DFT results

r²SCAN run on substitutional Si on an Al site near the amorphous Al2O3/amorphous InGa3Zn2O8 interface, distance to interface 2 = 5.0 Å, in a-Al2O3, O coordination number 5 (remark: one site in one model; shallow levels aren't counted) finished: equilibrium charge state over the entire bandgap of amorphous InGa3Zn2O8 = 1 e